Fe6Ga2Al [P-3m1] | r2SCAN | largest atomic moment: 2.79 μB | magnetisation: 1.56 T | size of the spin polarisation at Fermi level: 63 % | lead of parallel spins over the best other order: 35 meV per magnetic atom